rev-vdW-DF2//r2SCAN+rVV10 run on (101) surface of α-cristobalite SiO2 with 4.9 chlorine atoms per square nanometer, etch step (*O)2SiCl2 + HCl(g) + H2O(g) → (*O)SiCl3 + *OH + H2O(g) (HCl breaking the Si-O back bond, with H2O as the proton's relay; once the site has reacted with 1 HCl), computational cell spanning 1.63 nm² in the surface plane (remark: not checked against measurements; a better way to the gas may need less) finished: E_des of the gaseous product = 0.54 eV